First-principles data

At the DFT (PBEsol) level, Si substituting for Ge in SrCuPtGe2 in I-4m2 (1 in 10) shows an average DOS within approximately ±0.4 eV of the Fermi level of 0.457 states/eV per atom.

According to DFT (PBEsol), a neutral Ni antisite on the Cu site (next to 6 Cu and 6 Ni) in trigonal Ni2Cu7 in P-31m, No. 162 (supercell of 27 atoms) has an average DOS within approximately ±0.4 eV of the Fermi level of 0.624 states/eV per atom.

At the DFT-LDA level, an Y dopant on a Sr site in rhombohedral SrTi4O8 in R-3m, No. 166 (substitution level 1/4) shows an average DOS within approximately ±0.4 eV of the Fermi level of 0.583 states/eV per atom.

According to HISS, orthorhombic Nb5Ru6Pt in Immm, No. 71 has an average DOS within approximately ±0.4 eV of the Fermi level of 0.390 states/eV per atom.

According to r²SCAN+SOC, trigonal Mg3Cu2Zn2P4 in P-3m1, No. 164 has an average DOS within approximately ±0.4 eV of the Fermi level of 0.050 states/eV per atom.

According to r2SCAN meta-GGA, trigonal Nb2Mo2Co3 in P3m1, No. 156 (remark: doubtful) has an average DOS within approximately ±0.4 eV of the Fermi level of 0.921 states/eV per atom and an alloy formation enthalpy from the P6/mmm parent compounds Mo4Co3 and Nb4Co3 of -23.15 meV per atom.

At the DFT-LDA level, a Nb dopant on a Mo site in hexagonal Mo2CSi in P-6m2, No. 187 (substitution level 1/18) shows an average DOS within approximately ±0.4 eV of the Fermi level of 0.528 states/eV per atom.

At the r2SCAN meta-GGA level, a neutral Ni-site vacancy (site 2 of 4) in tetragonal TaFe2Ni9 in P4/mmm, No. 123 (supercell of 48 atoms) shows an average DOS within approximately ±0.4 eV of the Fermi level of 0.537 states/eV per atom, a spin polarization near EF of -47.44 %, a total spin moment ms of the cell of 41.03 μB and a highest spin moment of any atom of 3.332 μB.